DFT results

v2-sregTM predicts that Po2SO3 (Pn-3m) has a direction-averaged hole mass mh (harmonic mean) of 0.928 m₀.
HSE06 predicts that W substituting for Ti in CrTi2Ge2 (P4/mbm) (1 in 12) has an electronic DOS in a window of about ±0.4 eV centered on the Fermi energy of 0.335 states/eV per atom.
PBEsol predicts that the (10-10) surface of CoIn (P6/mmm) (10.4 Å film) has an E_surf of 1.5 J/m².
r2SCAN predicts that a neutral As vacancy (next to 3 Al and 1 In) in InAlAsSb (R3m) (32-atom cell, from the pure elements) has a defect formation energy of 3.5 eV.